First-principles data

Within r2SCAN, the (110) surface of Ru2CoNi2Al5 (space group P4mm) (6.2 Å film) is found to have a surface energy of 2.1 J/m2.
Within HISS, the (100) surface plane of Nb-W-Mo compound NbWMo4 (space group #35) (4.7 Å thick layer) (remark: doubtful: it includes the strain energy of another functional's geometry) is found to have a surface energy of 3.8 J/m2.